Computed values

## a-Al2O3 (7.2 F/nm²), surface Al atom (bonded to F and 4 O, and to O of the adsorbate; 1.7 Å below the adsorbate-free surface's top heavy atom) beside intact adsorbed EtOH, adsorbate coverage of 0.90 per nm²
r2SCAN on r2SCAN+rVV10 geometries results
remark: one small patch, and a learned potential made the glass; the surface is metastable, as it has a lower form
Bader effective charge of aluminum in the ground state: 2.53 e
Bader charge of Al with the core hole (hole charge included): 2.99 e

## AuAl2 (Fm-3m), C1 fluorite lattice, fully relaxed shear along [100] on the (001) plane
r²SCAN results
remark: the structure may change to another form before the highest stress
τ_true at shear strain γ = 14.9%: 4.84 GPa
τ_true at shear strain γ = 15.8%: 4.83 GPa
τ_true at shear strain γ = 17.5%: 5.05 GPa
τ_true at shear strain γ = 21%: 5.08 GPa
τ_true at shear strain γ = 23.2%: 5.11 GPa
τ_true at shear strain γ = 24.5%: 5.15 GPa

## amorphous SiBCN (hydrogen content 8 at.%, cell composition Si28B24N54C8H10), reaction B-C + NH3 → B-NH2 + H-C of one molecule with one B-C bond, for one typical 1.55 Å bond joining the target B (neighbors: 2 N, 1 C) to the leaving C (neighbors: 2 B, 2 Si, angles to this bond 99°, 111° and 118°)
r2SCAN on r2SCAN+rVV10 geometries results
remark: barely checked against measurements; the glass is a bond-switching model; other bonds change too; this glass's gap and easiest reactions may be those of defects; probably about 0.2 eV too low, to judge by coupled cluster on molecules; includes the molecule's move from another atom, where it may react more easily
activation energy Ea from the lowest-energy pre-reaction state at the bond: 2.90 eV

## the reaction Mo(CH2CHCHCH2)3* → Mo(CH2CHCHCH2)2(CH2CHCCH2)* + H* on Mo(110)
harmonic transition-state theory on optB88-vdW//rev-vdW-DF2 results
remark: the same calculation in rev-vdW-DF2 missed its lab check on barriers
decadic logarithm of the forward rate coefficient in s⁻¹ at 200 °C: 9.2
decadic logarithm of the forward rate coefficient in s⁻¹ at 300 °C: 10.0
decadic logarithm of the forward rate coefficient in s⁻¹ at 400 °C: 10.5
log10(k_rev/s⁻¹) at 300 °C, per site at unit coverages: 4.0
log10 of the fraction of gas-phase collisions with the surface that lead to reaction at 300 °C: 0.0